First-principles data

According to r²SCAN molecular dynamics, the recoil ejection of O from the surface of rearranged form of fluorinated β-Ga2O3(010), with terminal F and bridging F (kick 50° from the outward normal at a random open azimuth to the O atom, which has 3 O-Ga bonds to the surface and lies 1.75 Å below the highest atom, 1.37 nm² cell at 0 K, one trajectory after a recoil of 12.45 eV) has an out-of-plane kinetic energy of the oxygen atom at 6.87 fs of 4.39 eV, an out-of-plane kinetic energy of the oxygen atom at 14.79 fs of 2.48 eV, an out-of-plane kinetic energy of the oxygen atom at 25.26 fs of 1.91 eV, an out-of-plane kinetic energy of the oxygen atom at 36.03 fs of 1.43 eV, an out-of-plane kinetic energy of the oxygen atom at 48.69 fs of 0.98 eV and an out-of-plane kinetic energy of the oxygen atom at 66.17 fs of 0.68 eV.